Calculated properties

1. ZnHg2Te3(010) surface in Imm2, 6.9 Å film: PBEsol (remark: doubtful: it includes the strain energy of another functional's geometry) γ_surf 0.20 J/m2
2. Al4CuRh(100) surface in I422, 12.0 Å film: PBE (remark: doubtful: it includes the strain energy of another functional's geometry) γ_surf 1.55 J/m2
3. CuAgF4(001) surface in P2_1/c, 8.6 Å film: LDA (remark: doubtful: it includes the strain energy of another functional's geometry) γ_surf 0.31 J/m2
4. 3R-copper indium oxide(11-20) surface, 8.4 Å film: PBE+D3 (remark: doubtful: it includes the strain energy of another functional's geometry) γ_surf 1.11 J/m2